Calculated properties

optB86b-vdW on r2SCAN geometries gives vacancy-mediated migration of cadmium in hexagonal Si₃Ti₅ (P6₃/mcm) (occupying the Ti lattice site, associated with a missing Ti atom) (remark: not checked against measurements) a solute–vacancy binding energy (positive = attractive) of 0.25 eV.